DFT results

At the ωB97X-D3(BJ) level, gaseous YBr3⁺ (doublet, cation of: yttrium tribromide) shows a ZPE correction of 0.063 eV. At the RPBE on rescaled r²SCAN geometries level, a free-standing 1.46 nm thick (100) film of PtAl (space group P213) (12 atomic layers, both faces Al/Pt-terminated and cut 0.92 Å above the next Al/Pt layer, 300 K, current along the more conductive in-plane <100> axis) (remark: not checked against measurements) shows a width-normalized ballistic conductance at ΔE_F = -0.2 eV of 5.19 G₀/nm, a width-normalized ballistic conductance at ΔE_F = -0.1 eV of 5.62 G₀/nm, a width-normalized ballistic conductance at ΔE_F = +0.1 eV of 5.62 G₀/nm and a width-normalized ballistic conductance at ΔE_F = +0.2 eV of 6.45 G₀/nm.